| compound | space group | system | functional | remark | result |
|---|---|---|---|---|---|
| α-quartz SiO2 | P3221, no. 154 | Al_Si-S_O pair, charge +1, atom: S with 1 O at 1.79 Å and 1 Si at 2.18 Å, part of the defect | HSE06 ΔSCF on r2SCAN geometries | such values missed their lab check, which had only other elements | S 2p binding energy minus that of sulfur substituting for oxygen in charge state 0 2.96 eV |
| HfO2:Mg (Pca2₁, 6.25% cation-site substitution, 3.12% of O sites vacant for charge balance) | - | (111) thin film under +2% epitaxial strain, equal biaxial, one Hf30Mg2O62 SQS supercell, single-domain, Cartesian 1 along the longest lattice vector of the polar cell, 3 along +P with fluorite as the zero of polarization | r2SCAN+rVV10 | - | frozen-ion piezoelectric constant e33 0.49 C/m2; e33 − e33^(0), with e33^(0) the clamped-ion term -1.26 C/m2; clamped-ion elastic constant C33 435 GPa |
| Mo(110), with half a layer of O in threefold hollows (2×1) | - | surface Mo atom (bonded to O and 10 Mo, and to I of the adsorbate; 1.1 Å below the adsorbate-free surface's top heavy atom; one of 4 alike) beside intact adsorbed HfI4, coverage 0.89 per nm² | RPBE ΔSCF on r2SCAN+rVV10 geometries | its lab check passed, but had no case like this | Mo 3d5/2 core-level binding energy relative to EF (calibrated against one experimental peak) 227.98 eV; Mo 3d5/2 relative binding energy (substrate line set to zero) 0.09 eV |
| S on the Sc site at the coincidence interface between Al3Sc(111) and O-terminated α-quartz SiO2(0001) | - | on the highest-compression Sc site, 1 solute per 0.87 nm², 3:4 surface-cell ratio, 30° in-plane rotation, SiO2 under 1.7% and 1.7% strain | r²SCAN | not checked against measurements; an idealized interface, with no sites tried inside the SiO2; the partner has distorted; a lower structure may exist; the solute relaxes over 1 Å off that site | segregation energy from substitutional solution in the Al3Sc bulk (negative when the solute is bound) -3.26 eV |
| reaction SiClOC(CH3)(CHC(CH3)(O))* → SiOC(CH3)(CHC(CH3)(O))* + Cl* on Ni/Si-terminated NiSi(010) (axes b < a < c) | - | - | RPBE//rev-vdW-DF2 | - | activation energy (Ea) relative to the adsorbed reactant state 0.70 eV |
| Cl solute atom at the [0001]-tilt Σ7 (21-30) symmetric GB in hexagonal close-packed Ru | - | most stable interstitial segregation site, A = 0.61 nm² per solute atom | r²SCAN | this method missed its lab check | segregation energy relative to a substitutional site in bulk Ru (negative = favorable segregation) -1.62 eV |
| an isolated pair of neutral Li and Br atoms | - | lowest electronic state found, spin-unrestricted | scalar-relativistic r2SCAN | - | 2M_S at R = 0.45 Å 0.00; 2M_S at R = 0.5 Å 0.00; 2M_S at R = 0.6 Å 0.00; 2M_S at R = 0.7 Å 0.00; 2M_S at R = 0.8 Å 0.00; 2M_S at R = 0.9 Å 0.00 |
| adsorbate-free Pt(111) surface | - | ordered monolayer of the thiol C6H6S (R-SH → RS* + ½ H2, R = phenyl), coverage 5 molecules nm⁻², 2 per surface cell | r2SCAN+rVV10 on rev-vdW-DF2 geometries | not checked against measurements | energy change per molecule on reaction of the gas with the uncoated surface (negative if energy is released) -1.68 eV; bare-surface work function Φ0 5.83 eV |
| the gas-phase dissociation BH3(OH2) → BH3 + H2O | - | - | PBE0-D3(BJ)//ωB97X-D3(BJ) | not checked against measurements | bond dissociation energy at 0 K 0.55 eV |
| surface reaction Mo(NH3)I(ads) → MoI(ads) + NH3(ads) on Mo/N-terminated β-Mo2N(001) | - | - | rev-vdW-DF2 | - | transition-state Mo–N bond length for the bond being broken 2.57 Å; magnitude of the imaginary frequency at the transition state in the rigid-slab approximation 179 cm⁻¹; q_Bader(ads) at the TS -0.17 e; ZPE correction to Ea,fwd -0.06 eV |
| the gas-phase reaction GaF2 → GaF + F | - | - | CCSD(T)//PBE0-D3(BJ) | not checked against measurements | bond dissociation energy at 298 K (as an enthalpy) 270.5 kJ mol⁻¹ |
| Cu | Fm-3m | free-standing 1.24 nm thick (111) film, 6 atomic layers, with 9 O atoms/nm² adsorbed in an ordered layer on the top face | r²SCAN | not checked against measurements; magnetic here, unlike the bulk, perhaps spuriously | oxygen adsorption energy ΔE_ads per adatom (referenced to ½ O2, negative if favorable, without zero-point correction) -1.14 eV |
| Si–N bond cleavage by aqueous HF2⁻ in the silicon nitride cluster model Si(NH2)2F-NHSiH3 | - | 6 extra explicit H2O, [etchant] = 1 M, associative pathway | r2SCAN-D4/SMD//B3LYP-D4 | this method missed its lab check; in ωB97M-V/SMD it lies below a neighboring minimum, so is no barrier from that side | Gibbs free energy of TS2 (2 H transfers) relative to the separated reactants at 25 °C -1.4 kJ mol⁻¹ |
| SiH3(NMe2) adsorbed on amorphous InGaZnO4 with 6.9 OH per nm² | - | adsorbed as the whole molecule, 0.86 per square nanometre | HSE06-D3//r2SCAN+rVV10 | not checked against measurements; partly dissociated, with a bond stretched by over 18%; one small patch, and a learned potential made the glass; the surface is metastable, as it has a lower form | adsorption energy, defined as E(adsorbate/surface) − E(surface) − E(free adsorbate) -1.29 eV |
| the reaction EtCpH* → (EtCp)* + H* on Co(0001) | - | EtCpH: 1-ethylcyclopentadiene | RPBE//rev-vdW-DF2 | - | apparent activation barrier, referenced to the gas-phase reactant 0.42 eV |
| gas-phase reaction GaCl2(NHMe) → GaCl2 + NHMe | - | - | a collision-limit estimate on PBE0-D3(BJ) | not checked against measurements | maximum possible log10 k∞ at 200 °C, k∞ in s⁻¹ -16.1; maximum possible log10 k∞ at 300 °C, k∞ in s⁻¹ -10.0; maximum possible log10 k∞ at 400 °C, k∞ in s⁻¹ -5.7 |
| corundum (Al2O3) | - | Ge_Al-H_i pair, charge -1, spin 1/2, about C3 symmetry, nucleus: O with 4 Al at 1.88 to 1.99 Å and 1 H at 2.05 Å, 3.1 Å from the atom with the most spin, mean of 3 alike | r2SCAN on HSE06 geometries | - | ¹⁷O quadrupole coupling constant 2.61 MHz; ∫(ρ↑ − ρ↓) dV over the atom's Voronoi cell 0.009 electrons |
| gaseous HfCl4(NMe3) | - | name: tetrachloro(trimethylamine)hafnium | binary-encounter-Bethe (BEB) theory on Hartree-Fock orbitals with an ωB97M-V threshold | not checked against measurements; Hartree-Fock's electronic state may differ from DFT's | total ionization cross section at an incident electron energy of 100 eV 24.7 Å²; total ionization cross section at an incident electron energy of 200 eV 19.5 Å²; total ionization cross section at an incident electron energy of 500 eV 11.4 Å²; total ionization cross section at an incident electron energy of 1000 eV 6.88 Å² |
| gas-phase dissociative electron attachment e⁻ + RuEt(CO) → Ru(CO) + C2H5⁻ | - | - | ωB97M-V//ωB97X-D3(BJ) | not checked against measurements | thermodynamic threshold energy at 0 K 2.66 eV |
| Ni(Me-amd)2/Al(CH3)3 thermal ALD process for NiAl on Al/Ni-terminated NiAl(110) | - | doses: 10 Pa for 2 s then 100 Pa for 10 s, with 5 s purges, Me-amd: N,N'-dimethylacetamidinate | a mean-field microkinetic model on r2SCAN+rVV10//rev-vdW-DF2 (worse than guessing on published processes) | this model missed its lab check; growth from the precursor alone may be false; the precursor already loosens a ligand as it lands; the model has no sink for the precursor's carbon, so any that stays limits growth; no growth of NiAl, with solid C favoured; that may be false, as this functional puts deposition too far uphill | net Al GPC at 200 °C 0.00 atoms/nm²; net Ni GPC at 200 °C 0.00 atoms/nm² |
| O + Tl system (two neutral atoms in free space) | - | lowest-lying state found, measured from the free-atom dissociation limit | scalar-relativistic Hartree-Fock | not checked against measurements | interaction energy ΔE_int at 0.5 Å 1017.3 eV; interaction energy ΔE_int at 0.6 Å 565.6 eV; interaction energy ΔE_int at 0.7 Å 329.1 eV |
| gaseous GeH3Ph | - | name: phenylgermane | binary-encounter-Bethe (BEB) theory on Hartree-Fock orbitals with an ωB97M-V threshold | not checked against measurements | σ_max (total electron-impact ionization) 16.8 Å²; electron impact energy at maximum σ_ion 70 eV |
| the aqueous cleavage of the Si-F bond of Si(OSiH3)2(OH)-F (a cluster model of fluorinated SiO2) by OH⁻ | - | 3 further explicit waters, etchant at 1 mol/L, associative path | ωB97M-V/SMD//B3LYP-D4 | this method missed its lab check | electronic complexation energy (reactant complex minus separated reactants) -99.3 kJ mol⁻¹; electronic energy of TS1 (Si–O bond formation and 2 H transfers) relative to the separated reactants -47.1 kJ mol⁻¹; electronic energy change on forming the intermediate adduct from the isolated reactants -114.3 kJ mol⁻¹; ΔE_elec of the Si–F bond-breaking transition state TS2 vs. separated reactants -97.7 kJ mol⁻¹; electronic energy of the exit-channel complex relative to the separated-reactant asymptote -115.5 kJ mol⁻¹ |
| the gas-phase reaction Al(CH3CH(CH3)O)(CH3)2 + Si(OCH3)(OSiH3)3 → Al(OSi(OSiH3)3)(CH3)2 + CH3CH(CH3)OCH3 | - | second reactant: a molecular model of a methoxy group; surface modeled: silica | ωB97X-D3(BJ) | - | distance between the Al and O atoms of the reacting bond in the first reactant 1.70 Å; Al–O Mayer bond order in the first reactant (reacting bond) 1.14; Hirshfeld stockholder charge of the first reactant's aluminum atom 0.61 e; C–O interatomic distance for the bond undergoing reaction in the second reactant 1.42 Å; BO_Mayer(C–O) of the reacting bond in reactant 2 0.87; q_Hirshfeld(C) in reactant 2 -0.02 e |